{"formula": "CuAl5", "sg": "P4/mmm", "case": "(101) surface, 5.4 Å film", "xc": "DFT (r2SCAN)", "calculated band gap [eV]": 0.00}
{"formula": "GaNbO4", "sg": "Pnc2", "case": "(010) surface, 9.3 Å film", "xc": "optPBE-vdW", "remark": "doubtful: it includes the strain energy of another functional's geometry", "surface energy [J/m2]": 1.37}
{"formula": "Mo2Ga2C", "sg": "P63/mmc", "xc": "GAM", "elastic constant C33 [GPa]": 363.6, "elastic constant C44 [GPa]": 45.41, "Poisson's ratio (Hill average)": 0.290}
{"formula": "MnNi6Cd", "sg": "P4/mmm", "xc": "DFT (PBEsol)", "density of states within about 0.4 eV of the Fermi level [states/eV per atom]": 1.293, "spin polarisation near the Fermi level [%]": -8.44, "largest spin moment on one atom [μB]": 3.007}
{"formula": "Fe2Pt6Ni", "sg": "Fmmm", "xc": "DFT (PBEsol)", "density of states within about 0.4 eV of the Fermi level [states/eV per atom]": 0.870, "spin polarisation near the Fermi level [%]": -23.30, "largest spin moment on one atom [μB]": 3.129}
{"formula": "Sc4AuSe3", "sg": "P2/c", "case": "neutral H interstitial defect, supercell size: 32 atoms", "xc": "DFT (PBEsol)", "density of states within about 0.4 eV of the Fermi level [states/eV per atom]": 0.530}
{"formula": "CrCo4Rh4", "sg": "Cm", "xc": "DFT (r2SCAN)", "density [g/cm³]": 10.17, "mean distance to the nearest neighbour [Å]": 2.566, "lattice constant a [Å]": 11.21, "lattice constant b [Å]": 3.624, "lattice constant c [Å]": 7.893, "β of the conventional cell [°]": 134.6}
{"formula": "Na2In2SiS6", "sg": "Cc", "case": "I substituting for S (site 1 of 6), substitution level 1/24", "xc": "DFT (r2SCAN)", "substitution energy [eV]": 1.55}
{"formula": "IrAlO4", "sg": "I41md", "xc": "hybrid DFT (HSE06)", "density of states within about 0.4 eV of the Fermi level [states/eV per atom]": 0.161}
{"formula": "Rb2AgAuH6", "sg": "I4/mmm", "case": "(100)-oriented surface, thickness t = 8.7 Å", "xc": "HISS", "calculated smallest direct gap [eV]": 4.078}
{"formula": "Al5P2As2Sb", "sg": "R3m", "xc": "HSE12", "calculated smallest direct gap [eV]": 1.747, "hole mass (harmonic mean over directions) [m_e]": 0.289}
{"formula": "Ca3STe2", "sg": "P-3m1", "case": "neutral Li interstitial defect, supercell size: 24 atoms", "xc": "r2SCAN50", "calculated gap between filled and empty levels [eV]": 0.000}
{"formula": "wolframite-type MgWO4", "sg": "P2/c", "case": "Sr substituting for W, 1 in 8", "xc": "DFT-LDA", "net spin moment of the cell [μB]": 4, "largest spin moment on one atom [μB]": 0.792}
{"formula": "V11Fe", "sg": "Immm", "case": "(001)-oriented surface, thickness t = 12.4 Å", "xc": "r2SCAN+rVV10", "density of states within about 0.2 eV of the Fermi level [states/eV per atom]": 1.273}
{"formula": "BaZnInGa2", "sg": "Imm2", "xc": "DFT (r2SCAN)", "energy of formation [eV/atom]": -0.45}
{"formula": "InAl4P4As", "sg": "R3m", "case": "(11-20) surface, 5.9 Å film", "xc": "DFT (PBEsol)", "ionization energy [eV]": 5.50}